At the PBEsol level, substitutional Zn on the Al sublattice at the Σ5 (310)/[001] STGB in θ-CuAl2 (one solute atom per 0.91 nm²) (remark: not checked against measurements) shows a free-surface minus interface segregation energy per solute atom (Rice-Wang, negative = embrittling), with the most stable site on either fracture surface of -0.11 eV.